| crystal | space group | functional | result |
|---|---|---|---|
| Cd₂SiS₄ | P4̄2m | r2SCAN | density 3.76 g/cm³ |
| sulvanite copper tantalum telluride | - | r2SCAN | density 6.89 g/cm³; energy above competing phases -93 meV/atom |